DFT results

Formula; Space group; Case; Theory; Remark; Result
Pb₃SeTe₂; Pmmn, #59; -; PET-OMat-S (machine-learned potential); -; volume 33.6 Å³/atom
Ba4Si2SeS7; P1; -; r²SCAN; -; formation energy -1.88 eV/atom
VW₄Sn; Amm2, #38; -; PET-MAD-S 1.6 (machine-learned potential); -; "shear modulus (Hill average) 81.80 GPa; Young's modulus (Hill average) 219.3 GPa; highest zone-centre vibration of the computed cell 252.9 cm⁻¹; energy of mixing from V5Sn and W5Sn in the Cmmm structure 0.355 meV/atom; Poisson's ratio (Hill average) 0.340; longitudinal speed of sound in a polycrystal 4.661 km/s"
Ba₂MgPd₄In₃; C222, #21; La substitutional on Ba, 1 in every 6 substituted; r²SCAN; -; "lattice constant a 6.726 Å; lattice constant b 6.762 Å; lattice constant c 10.67 Å; mean distance from the doped site to its 18 nearest neighbours 3.609 Å; change in volume per atom -1.192 %"
SrAuP; P-6m2; (11-20) surface, 8.6 Å film; GGA-PBEsol; -; electron affinity 3.25 eV
Ti₄PtZn; P4/mmm, #123; -; GGA-PBEsol; -; volume 15.6 Å³/atom
Hf₃Ni₂Si₄; C2/m, #12; -; HSE; -; density of states within about 0.2 eV of the Fermi level 0.238 states/eV per atom
YPtPdIn; F4̄3m, #216; (110)-oriented surface, thickness t = 7.1 Å; TM; doubtful: it includes the strain energy of another functional's geometry; surface energy 1.36 J/m2
WRu₂Si; P4/mmm, #123; -; MACE-MPA-0 (machine-learned potential); -; bulk modulus 297 GPa
MgZr2Pd9; P4/mmm; neutral Zr vacancy, 24-atom cell, from the pure elements; HSE; doubtful: it includes the strain energy of another functional's geometry; formation energy 5.77 eV
magnesium orthogermanate; Fddd, #70; (001)-oriented surface, thickness t = 13.5 Å; r²SCAN; -; surface energy 1.19 J/m2
Cs₂AsP₂; C2/m, #12; -; PET-OMat-S (machine-learned potential); -; bulk modulus 12 GPa
Re₃S₃Se₂Te; Cm, #8; -; PET-OMAD-S (machine-learned potential); doubtful: it includes the strain energy of another functional's geometry; formation energy -0.21 eV/atom
4H-silver iodide; P6₃mc, #186; ultrathin sheet, 2L; HSE06+D3; -; "mean distance to the nearest neighbour 2.870 Å; height between the outermost atoms 11.48 Å; mean spacing of the layers 7.413 Å"
Co₂₅Pb₂; R3̄m, #166; dopants far apart; GGA-PBEsol; doubtful; "net spin moment of the cell 38.28 μB; interaction energy of the pair (negative for attraction) 0.001 eV"
Ag2Cu; P3m1; Au substituting for Ag (site 6 of 6), 1 in 24; vdW-DF2; -; density of states within about 0.4 eV of the Fermi level 0.260 states/eV per atom